Simulation summary

compound; symmetry; method; result
LaYPS; R3m; r²SCAN; "shortest Y–P distance 2.81 angstrom; shortest Y–S distance 2.86 angstrom; shortest La–P distance 2.93 angstrom"
Ba6La2Ga4O15; Cc; r²SCAN; splitting of the top two valence bands 0.00 eV
CdPdCl4; P21/c; r2SCAN+rVV10; "Cd-site Vzz -7.84 ×10²¹ V/m²; EFG asymmetry (Cd) 0.39"
In2WO6; P2/c; r²SCAN; "hole eff. mass (b direction) 1.2 m0; mh* normal to the bc plane 2.6 m0; hole effective mass along c 7.5 m0"